B2GP-PLYP-D3(BJ)//ωB97X-D3(BJ) predicts that gaseous Hf(OMe)3(SMe) (name: (methanethiolato)trimethoxohafnium) (remark: not checked against measurements; the ion is at best metastable; a dipole-bound anion wouldn't show in this basis) has an adiabatic electron affinity of -0.42 eV. ωB97M-V//ωB97X-D3(BJ) predicts that gaseous TeHPh (name: hydrido(phenyl)tellurium) (remark: not checked against measurements; the ion is at best metastable) has an adiabatic electron affinity of -0.13 eV and an anion vertical electron detachment energy (VEDE) of 0.63 eV. ωB97M-V//ωB97X-D3(BJ) gives gaseous TiClI (name: chloroiodotitanium) (remark: not checked against measurements; a ground state's spin is unsure) an adiabatic electron affinity of 1.46 eV. r2SCAN-D4//ωB97X-D3(BJ) gives gaseous Fe(CO)3(OH2) (name: aquatricarbonyliron) (remark: not checked against measurements; the double hybrid and the other functionals disagree; a ground state's spin is unsure) an electron affinity (adiabatic, anion in loosely held pieces) of 1.40 eV and a vertical electron detachment energy of the weakly bound anionic fragment complex of 2.74 eV. PBE0-D3(BJ)//ωB97X-D3(BJ) predicts that gaseous Nb(OEt)3 (name: triethoxoniobium) (remark: not checked against measurements; the ion is at best metastable) has an adiabatic electron affinity of 0.11 eV and an anion vertical electron detachment energy (VEDE) of 0.30 eV. ωB97M-V//ωB97X-D3(BJ) predicts that gaseous BBr2(thf) (name: dibromo(tetrahydrofuran)boron) (remark: not checked against measurements) has an electron affinity (adiabatic, anion in loosely held pieces) of 1.10 eV. r2SCAN-D4//ωB97X-D3(BJ) gives gaseous SbClBr (name: bromochloroantimony) (remark: not checked against measurements; a ground state's spin is unsure) an adiabatic electron affinity of 1.91 eV and an anion vertical electron detachment energy (VEDE) of 3.38 eV. CCSD(T)//ωB97X-D3(BJ) gives gaseous AlMe2Cl (name: chlorodimethylaluminium (DMAC)) (remark: not checked against measurements) an adiabatic electron affinity of 0.36 eV and an anion vertical electron detachment energy (VEDE) of 1.27 eV.